Calculated properties

* YSi<sub>2</sub> (001) (I4<sub>1</sub>/amd) on top of ZrSi<sub>2</sub> (010) (Cmcm): r²SCAN+rVV10 work of separation 2.88 J/m², shortest distance across 2.30 Å
* P42/mnm CoGa3(001) on I-42d CuAlTe2(001): r²SCAN+rVV10 (remark: this method failed a lab check: work of separation) work of separation 2.09 J/m²
* CoPt (101) (P4/mmm) on top of CoSn<sub>2</sub> (110) (I4/mcm): r²SCAN+rVV10 work of separation 2.74 J/m², shortest distance across 2.59 Å, contact potential 0.64 eV
* Ir (001) bonded to CoO-terminated PtCoO<sub>2</sub> (01−11): r²SCAN+rVV10 work of separation 3.05 J/m², work of adhesion (at most twice the metal's surface energy) 3.05 J/m², contact angle 98 degrees, spacing 1.34 Å